DFT results

Calculations on K8Na6Cu30Au15 [P4/mmm] with DFT (r2SCAN) yield a V/N of 18.3 Å^3/atom.
Calculations on ordered GeSe0.875S0.125 [P-1] with r2SCAN+rVV10 yield a density of 5.18 g/cm^3, an energy relative to competing phases of 30 meV atom⁻¹ and a cohesive energy of 3.62 eV atom⁻¹.
With DFT (r2SCAN), we obtain for a (112)-oriented surface of Nb3W [Immm] a surface energy σ of 2.51 J/m^2.
Calculations on CuHgZnGaTe4 [I-4] (temperature: 300) with DFT (r2SCAN) yield a κL along the highest-κ direction at 300 K (r2SCAN, BTE) of 2.62 W m⁻¹ K⁻¹, a κL (avg., isotopically pure, 300 K, r2SCAN-BTE) of 2.50 W m⁻¹ K⁻¹, a proportion of heat-carrying phonon scattering due to four-phonon interactions in an r2SCAN BTE calculation at 300 K of 21.7 %, a phonon mean free path at which the normalized cumulative κL reaches 0.5 (BTE with r2SCAN, T = 300 K) of 77.4 nm, a phononic thermal conductivity κph parallel to the crystallographic a axis at 300 K from the BTE at the r2SCAN level of 2.62 W m⁻¹ K⁻¹ and a κL along b at 300 K (r2SCAN, phonon BTE) of 2.62 W m⁻¹ K⁻¹.
With DFT (r2SCAN), we obtain for CoNi3Be5 [Cmmm] a largest local moment of 0.06 μB, a saturation magnetic polarisation Js of 0.01 T and an absolute value of the spin polarization at EF of 7 %.
Calculations on a (010)-oriented surface of Li5MgHf18N24 [Cm] with DFT (r2SCAN) yield a surface energy σ of 1.45 J/m^2.
Calculations on BPH4 [Pmmn] with r2SCAN+rVV10 yield a magnetization M of 0.00 μB/atom.
Calculations on LiCuO2 [C2/m] (temperature: 300) with Boltzmann equation in the hybrid HSE06 yield a mean fractional phonon linewidth ⟨Γ/ω⟩ at T = 300 K from HSE06 of 8.6 %.